When the recoil ejection of CuF from the surface of F/Cu(111) at a coverage of 4.6 atoms/nm² (kick along the outward normal to the group CuF as a whole with ligands that it shared with its neighbours, which has 9 Cu-Cu and 2 F-Cu bonds to the surface and whose Cu lies 1.45 Å below the highest atom, 0.66 nm² cell at 0 K, one trajectory after a recoil of 5.387 eV) is calculated with r2SCAN molecular dynamics (remark: may be off, as the trajectory didn't conserve energy well), the pull-back force on CuF at 15.4 fs is 1.79 eV/Å, the pull-back force on CuF at 30.9 fs is 1.68 eV/Å, the pull-back force on CuF at 50.48 fs is 1.68 eV/Å, the pull-back force on CuF at 70.04 fs is 1.71 eV/Å, the pull-back force on CuF at 92.92 fs is 1.05 eV/Å and the pull-back force on CuF at 122.34 fs is 0.60 eV/Å.